| crystal | symmetry | case | theory | result |
|---|---|---|---|---|
| Cd2 Mg1 S3 | - | (10-10) thin film, t<sub>film</sub> ≈ 10 Å, surface ∥ parent {211}_cubic, outermost Cd → Mn | DFT-r2SCAN | net spin moment 0.56 Bohr magnetons per atom |
| Si5C | P-4m2 | - | DFT-r2SCAN | electronic density of states near the Fermi level (within about 0.4 eV) 0.040 states/eV per atom |